DFT results

When Ga5AlN6 (Cm) is calculated with r2SCAN meta-GGA, the theoretical VBM–CBM gap is 2.9 eV.